Computed values

| Crystal | System | Theory | net atomic charge of Hf in the product from Hirshfeld population analysis [e] | Si Hirshfeld charge (reaction site, product) [e] |
|---|---|---|---|---|
| gas-phase reaction Hf(MeCp)2(CH3)2 + cyclo[CH2SiH2CH2SiH2] → Hf(CH2SiH2CH2SiH2(cyclo[CHCHCHCHC(CH3)]))(MeCp)(CH3)2 | second reactant: a molecular model of a carbosilane ring of two Si; surface modeled: a low-k organosilicate | ωB97X-D3(BJ) | 0.64 | 0.33 |